- GaAsS3Se (space group P1), neutral vacant arsenic site, 36-atom cell, from the pure elements: WC (remark: doubtful: it includes the strain energy of another functional's geometry) defect formation energy 1.53 eV
- Sc2Ag2Al (space group Cmmm): DFT (PBEsol) formation energy -0.32 eV/atom
- Ga13CN (space group R3m): r2SCAN meta-GGA density 5.388 g/cm^3, mean distance to the closest neighbouring atom 2.125 Å, lattice parameter a 7.483 Å, length of lattice vector c 17.78 Å, average distance from C to its 4 nearest neighbors 1.962 Å, average distance from N to its 4 nearest neighbors 1.965 Å
- (100)-oriented Zr2Ti4MoN7 surface (space group C2/m), 9.6 Å film: DFT (PBEsol) E_surf 2.17 J/m^2
- ZrVB4 (space group P6/mmm), Y substituting for Zr, 1 in 4: optB88-vdW density of states within about 0.4 eV of the Fermi energy 0.300 states/eV per atom
- PdSn, (110) film, about 10 Å thick, with Ge for the outermost Sn: DFT (PBEsol) mean distance to the closest neighbouring atom 2.573 Å, thickness d from the bottommost to the topmost atom 8.475 Å, separation between a replacement atom and the closest atom in the rest of the thin film 2.415 Å
- MnSn4Te4Se (space group I4): MACE-MPA-0 (machine-learned potential) bulk modulus B0 38 GPa
- LuInTeSe (space group Cm): r2SCAN meta-GGA volume per atom 31.7 Å3/atom
- Ti6PdBi (space group Pm-3), neutral vacant titanium site, 32-atom cell: HSE06 hybrid DFT density of states within about 0.4 eV of the Fermi energy 0.762 states/eV per atom
- Ba7LaBi2Se4 (space group P1), middle pair: HSE06 hybrid DFT (remark: doubtful: it includes the strain energy of another functional's geometry) energy change ΔE on forming the pair from isolated defects -0.095 eV
- (100)-oriented LaYBi surface (space group P4/nmm), 6.9 Å film: r2SCAN meta-GGA density of states within about 0.2 eV of the Fermi energy 1.486 states/eV per atom
- FeGe2 (space group I4/mcm), In substituting for Fe, 1 in 8: HSE06 hybrid DFT density of states within about 0.4 eV of the Fermi energy 0.288 states/eV per atom, spin polarisation of the electronic states near the Fermi level 12.56 %, total spin magnetic moment of the cell 15.34 Bohr magnetons, largest local spin magnetic moment μ_spin 2.897 Bohr magnetons